DFT results

| formula | case | method | remark | log10(k_rev/s⁻¹) at 300 °C, per site at unit coverages |
|---|---|---|---|---|
| the reaction HCOOH* + Cl* → HCOO* + HCl* on Mo(110) precovered with 5.3 Cl per nm² | 1.12 nm² cell | harmonic transition-state theory on r²SCAN+rVV10//rev-vdW-DF2 | the same calculation in rev-vdW-DF2 missed its lab check on clean surfaces' barriers; an adsorbed state may be short-lived; the layer rearranges into a higher form than its reference, and a lower one may exist; only an estimate, as no saddle converged | 10.1 |